Computed values

R-3m MoB2(10-14) on top of Imma SiB3(110) by r²SCAN+rVV10 with HSE06 band edges (remark: this method failed a lab check: a barrier's change between two metals on one substrate) => φ_Bn 0.93 eV, φ_Bp 1.26 eV
Im-3m W(110)/Pnma IrGe(101) by r²SCAN+rVV10 => work of separation per unit area 4.75 J/m^2, d_min (film–substrate) 2.53 Å, V_CPD -0.20 eV